{"formula": "wurtzite AlN", "sg": "P6₃mc", "case": "Ir-on-Al substitution (Ir_Al), charge -1, spin 3/2, about C3v symmetry, nucleus: Al with 4 N at 1.88 to 1.90 Å, 5.3 Å from the atom with the most spin, mean of 6 alike", "xc": "HSE06", "e²qQ/h of ²⁷Al [MHz]": 1.83, "η_EFG": 0.38, "atomic spin population (Voronoi partitioning) [electrons]": 0.001}
{"formula": "alpha-Al2O3", "sg": "R-3c", "case": "Zr on Al's site next to interstitial H, charge -1, spin 1/2, about C1 symmetry, nucleus: Al with 6 O at 1.82 to 1.98 Å, 3.63 Å from the atom with the most spin", "xc": "DD-PBE0 on HSE06 geometries", "e²qQ/h of ²⁷Al [MHz]": -3.63, "atomic spin population (Voronoi partitioning) [electrons]": 0.003}